[rev-vdW-DF2] SnSTe, 2D form (remark: doubtful): E_vac − E_F = 5.81 eV
[GGA-PBEsol] VTaTi2Si4 [Pmmm, no. 47], -1.2% uniaxial strain along [100]: DOS near E_F (about ±0.2 eV) = 0.575 states/eV per atom, E_strained − E_unstrained = 0.973 meV/atom, uniaxial tensile stress (negative in compression) = -1.688 GPa
[GGA-PBE] Bi4VNa8 [Fd-3m, no. 227]: highest spin magnetic moment among all atomic sites = 1.550 μ_B
[PET-OMat-S (machine-learned potential)] V3Ag2S6Te [P-62m, no. 189], +1.2% uniaxial strain along [1-100]: E_strained − E_unstrained = 0.812 meV/atom, uniaxial tensile stress (negative in compression) = 1.252 GPa
[PBE+U] Rh2Mn3O8 [Cmce, no. 64]: highest spin magnetic moment among all atomic sites = 4.150 μ_B
[r2SCAN meta-GGA] SnHfPb2O6 [Pmm2, no. 25], +2% biaxial strain in the (010) plane: E_strained − E_unstrained = 8.371 meV/atom, average in-plane stress (tensile positive) = 4.895 GPa
[HSE06@PBE] AlIn2As3 [I-4m2, no. 119]: calculated band gap = 0.98 eV
[DFT-LDA] MnSe [F-43m, no. 216], spins alternating (001) planes: highest spin magnetic moment among all atomic sites = 3.671 μ_B, E − E_FM (FM-initialized reference) = -349.9 meV per Mn atom
[GGA-PBE] IrFe4Sc3C2 [P4/mbm, no. 127]: unit cell dimension a = 9.247 Å, lattice parameter c = 2.901 Å
[CHGNet 0.3.0 (machine-learned potential)] TiWTaN3 [Cm, no. 8], +1% uniaxial strain along [010]: E_strained − E_unstrained = 0.631 meV/atom, uniaxial tensile stress (negative in compression) = 1.879 GPa
[DFT-LDA] SnSi11 [P3m1, no. 156]: calculated band gap = 0.00 eV
[SevenNet-l3i5 (machine-learned potential)] Mo3Ta [Pmma, no. 51]: E − E(Fm-3m ordering) = 15.43 meV/atom
[DFT-LDA] Ni2Pt [Cmmm, no. 65] (remark: doubtful): magnetic moment = 0.42 μ_B/atom
[GGA-PBE] Co9NbTaTi [P4mm, no. 99], +2% biaxial strain in the (001) plane, other dimensions held: DOS near E_F (about ±0.4 eV) = 1.269 states/eV per atom, E_strained − E_unstrained = 14.10 meV/atom, average in-plane stress (tensile positive) = 9.463 GPa
[GGA-PBE] Co4Hf4Ge7 [I4/mmm], +1% biaxial strain in the (001) plane, other dimensions held: calculated band gap = 0.00 eV
[MACE-MPA-0 (machine-learned potential)] Ca2ZrHfO6 [R3m]: lowest ω_opt(Γ) (< 0 if imaginary) = -199.5 1/cm
[r2SCAN meta-GGA] Ca2Cr2O5 [Pbam], -1% biaxial strain in the (001) plane (remark: not the ground state): highest spin magnetic moment among all atomic sites = 2.283 μ_B, E_strained − E_unstrained = 1.561 meV/atom, average in-plane stress (tensile positive) = -2.210 GPa
[PBE0] Zr2BiAuO6 [P4/mmm, no. 123]: calculated E_g^dir = 2.241 eV
[PBE0] ZnCdO2 [P3m1, no. 156], +3% shear strain between [0001] and [1-100]: calculated band gap = 1.96 eV
[PBE+D3(BJ)] MoW3S2Te6 [Pm, no. 6]: V/N = 23.0 Å3/atom
[GGA-PBEsol] SnGe4Si [C2, no. 5]: unit cell dimension a = 8.467 Å, cell length b = 8.488 Å, lattice parameter c = 7.175 Å, density ρ = 5.633 g/cm^3, mean nearest-neighbour distance = 2.471 Å, β (conventional cell) = 90.26 °
[PBEsol+U] Li8SiO6 [P63cm, no. 185]: calculated E_g^dir = 4.592 eV
[GGA-PBE] PtNi5 [Cmmm]: d_max from Ni to its first coordination shell = 2.583 Å
[GGA-PBE] MnP-type PdGe, -2% biaxial strain in the (010) plane: DOS near E_F (about ±0.2 eV) = 0.267 states/eV per atom